Simulation summary

r2SCAN+rVV10 run on ScPt3(100) (Pm-3m)/La2O2Te(102) (I4/mmm) finished: shortest nearest-neighbour distance across the interface = 2.28 Å, interfacial dipole energy = 2.34 eV
HSE06 + spin-orbit coupling run on junction between Cd0.1875Mg0.8125S0.6875Se0.3125 and GaAs, coherently strained to (110)-oriented GaAs (remark: this method failed a lab check: barrier for electrons) finished: conduction band step from Cd0.1875Mg0.8125S0.6875Se0.3125 to GaAs = -0.196 eV